DFT results

β-Si3N4(0001) with 6.0 Cl and 6.0 NH per nm², surface N atom (bonded to H and 2 Si; 1.9 Å below the surface's top heavy atom; one of 9 alike) by r2SCAN+rVV10 -> bond length N-H 1.01 Å, shortest bond length N-Si 1.69 Å, longest bond length N-Si 1.70 Å